a collision-limit estimate on ωB97M(2)//PBE0-D3(BJ) run on gas-phase reaction [Sc(tBu)3]2 → 2 Sc(tBu)3 (remark: not checked against measurements; the functionals disagree widely; a species has a lower, rearranged form) finished: log10 of an upper bound on the high-pressure rate constant in s⁻¹ (200 °C) = 6.9, log10 of an upper bound on the high-pressure rate constant in s⁻¹ (300 °C) = 9.5, log10 of an upper bound on the high-pressure rate constant in s⁻¹ (400 °C) = 11.3
a collision-limit estimate on ωB97M-V//PBE0-D3(BJ) run on gas-phase reaction Si(NHEt)(OMe)3 → Si(OMe)3 + NHEt (remark: not checked against measurements) finished: log10 of an upper bound on the high-pressure rate constant in s⁻¹ (200 °C) = -31.1, log10 of an upper bound on the high-pressure rate constant in s⁻¹ (300 °C) = -22.2, log10 of an upper bound on the high-pressure rate constant in s⁻¹ (400 °C) = -15.9
a collision-limit estimate on ωB97M-V//PBE0-D3(BJ) run on gas-phase reaction SnMe3(OMe) → SnMe3 + OMe (remark: not checked against measurements) finished: log10 of an upper bound on the high-pressure rate constant in s⁻¹ (200 °C) = -18.9, log10 of an upper bound on the high-pressure rate constant in s⁻¹ (300 °C) = -12.4, log10 of an upper bound on the high-pressure rate constant in s⁻¹ (400 °C) = -7.8
a collision-limit estimate on PBE0-D3(BJ) run on gas-phase reaction SiMe2Cl2 → SiMeCl2 + Me (remark: not checked against measurements) finished: log10 of an upper bound on the high-pressure rate constant in s⁻¹ (200 °C) = -22.7, log10 of an upper bound on the high-pressure rate constant in s⁻¹ (300 °C) = -15.4, log10 of an upper bound on the high-pressure rate constant in s⁻¹ (400 °C) = -10.4